Formula; Case; Method; Remark; net Bader charge of the aluminum atom in the ground state [e]; Bader charge on core-ionised Al, counting the hole's positive charge [e]; Number of electrons gained by the adsorbate on core-hole formation from Bader analysis, which overestimates the charge transfer
bare RuAl(110); Al atom (bonded to H and N, and to 2 Ru of the surface) of intact adsorbed AlH3(NMe3), coverage 1.00 per nm²; r²SCAN on r²SCAN+rVV10 geometries; partly dissociated, with a bond stretched by over 18%; 2.14; 1.38; 1.50